{"formula": "the reaction SiBr3Cl* → SiBr2Cl* + Br* on Si-terminated NbSi2(10-12)", "xc": "harmonic transition-state theory on r2SCAN+rVV10//rev-vdW-DF2", "remark": "the same calculation in rev-vdW-DF2 missed its lab check on barriers", "log10(kf/s⁻¹) at 200 °C": 8.8, "log10(kf/s⁻¹) at 300 °C": 9.5, "log10(kf/s⁻¹) at 400 °C": 9.9, "lg(k_rev/s⁻¹) at 300 °C, site-normalised, unit coverages": -3.4, "log10 of the reactive sticking coefficient at 300 °C": -3.5}
{"formula": "amorphous In-Ga mixed oxide with a molar In-to-Ga ratio of 3:1", "case": "O atom (bonded to 2 In and 1 Ga at 1.84 to 2.10 Å), melt-quench model no. 2, without defects", "xc": "HSE06 on r2SCAN geometries", "remark": "such values missed their lab check; a learned potential made the glass", "C_Q (e²qQ/h) of ¹⁷O [MHz]": 5.54}
{"formula": "AlN(10-10) passivated with NH2 on Al and H on N, one on each top-layer atom", "case": "reaction N-AlEt2* + NH3 → N-AlEt(NH2)* + C2H6 (co-reactant's ligand exchange; following N-H* + AlEt3 → N-AlEt2* + C2H6; the grafted Al is bonded to one N and one NH2 of the surface), cell cross-section 0.93 nm² parallel to the surface", "xc": "r2SCAN+rVV10", "q_Bader of the reacting Al atom at the TS [e]": 2.48, "q_Bader of the reacting C atom at the TS [e]": -0.44, "q_Bader of the reacting N atom at the TS [e]": -1.42, "q_Bader of the reacting H atom at the TS [e]": 0.41}
{"formula": "monoclinic ZrO2", "sg": "P21/c", "case": "interstitial O, charge +1, spin 1/2, about C1 symmetry, nucleus: Zr with 8 O at 2.05 to 2.79 Å, 2.79 Å from the atom with the most spin", "xc": "PBEsol on HSE06 geometries", "remark": "this charge is never the stable one; the isotropic part lacks core polarization", "Zr-91 spin-dipolar hyperfine constant A_dip (A∥ = A_iso + 2A_dip) [MHz]": -2.79}